monoclinic hafnium oxide (space group P21/c, no. 14), vacancy-nitrogen pair (V_O–N_O), O sites: CN = 4 to Hf, d_avg = 2.20 Å, and CN = 3 to Hf, d_avg = 2.08 Å, M = 1 μB (q = 0), 0 μB (q = -1), metastable at q = -1 by DFT-r2SCAN (remark: this method missed its lab check) → acceptor level (0/-) above E_v 3.77 eV, acceptor level (0/-) below E_c 0.81 eV